First-principles data

According to DFT (r2SCAN), Co<sub>3</sub>Ni<sub>3</sub>Te<sub>8</sub> (space group #166) has a nearest-neighbour bond length d(Ni–Te) of 2.45 Å and a nearest-neighbour bond length d(Co–Te) of 2.54 Å.
At the r²SCAN+rVV10 level, AgKS (space group #62) shows a nearest-neighbour bond length d(Ag–S) of 2.37 Å and a nearest-neighbour bond length d(K–S) of 3.11 Å.
According to DFT (r2SCAN), Cr<sub>3</sub>MnTa<sub>4</sub> (space group #123) has a nearest-neighbour bond length d(Ta–Mn) of 2.65 Å and a nearest-neighbour bond length d(Ta–Cr) of 2.67 Å.
At the DFT (r2SCAN) level, EuGa<sub>3</sub>LaO<sub>7</sub> (space group #35) shows a nearest-neighbour bond length d(Ga–O) of 1.80 Å, a nearest-neighbour bond length d(La–O) of 2.43 Å and a nearest-neighbour bond length d(Eu–O) of 2.51 Å.